## Fe7Ir (P4/mmm, No. 123)
PBEsol+DMFT results
maximum long-time d-shell magnetic moment in the paramagnetic phase: 2.199 Bohr magnetons
largest unscreened (instantaneous) d-shell local moment: 2.567 Bohr magnetons

## (10-10)-oriented MnAl6Si2 surface (P-62m, No. 189), 5.9-Å-thick slab
hybrid DFT (HSE06) results
remark: doubtful: it includes the strain energy of another functional's geometry
surface energy: 0.8 J/m^2

## TiNbCu (P4/nmm, No. 129)
PET-OMat-S (machine-learned potential) results
incompressibility: 135 GPa

## NiFe, (110) film, about 10 Å thick ({110} on the underlying cubic axes), with Mo for the outermost Fe
vdW-DF-cx results
magnetic moment per atom: 0.9 μ_B/atom

## (101)-oriented MoCuAl4 surface (P4/mmm, No. 123), 16.9-Å-thick slab
r2SCAN+SOC results
surface energy: 1.4 J/m^2

## Ni3Cu4 (C2/m, No. 12)
PET-OMat-S (machine-learned potential) results
GH: 71.51 GPa
aggregate Young's modulus Y (VRH): 188.4 GPa
Voigt-Reuss-Hill Poisson ratio ν_VRH: 0.318
polycrystalline longitudinal sound velocity: 5.431 km s⁻¹
S-wave velocity of the polycrystalline material: 2.808 km s⁻¹
Debye temperature ΘD from the average sound velocity: 417.7 K

## Ca2PtPd3Ga4 (C222, No. 21), Zn atom occupying a Ga lattice site (Zn_Ga) (site 2 of 3), substituted fraction x = 1/12
DFT-PBEsol results
energy of substitution: 0.3 eV

## Sr2In3 (Fdd2), neutral Sr vacancy, 30-atom cell
hybrid DFT (HSE06) results
DOS near EF (about ±0.4 eV): 0.500 states/eV per atom